First-principles data

[DD-PBE0 on HSE06 geometries] α-Al2O3 (R-3c), C on Al's site next to Ga on Al's site, charge +2, spin 1/2, about C1 symmetry, nucleus: Al with 5 O at 1.80 to 1.94 Å, 1.88 Å from the atom with the most spin (remark: the isotropic part lacks core polarization): ²⁷Al isotropic hyperfine coupling constant = -19.9 MHz, b(²⁷Al) = (A∥ − A_iso)/2 = 1.09 MHz
[r2SCAN on HSE06 geometries] wurtzite aluminium nitride (P6₃mc), magnesium incorporated on the aluminum sublattice complexed with gallium incorporated on the aluminum sublattice, charge 0, spin 1/2, about Cs symmetry, nucleus: Al with 4 N at 1.88 to 1.89 Å, 2.89 Å from the atom with the most spin (remark: the isotropic part lacks core polarization): ²⁷Al isotropic hyperfine coupling constant = 2.23 MHz, b(²⁷Al) = (A∥ − A_iso)/2 = 0.38 MHz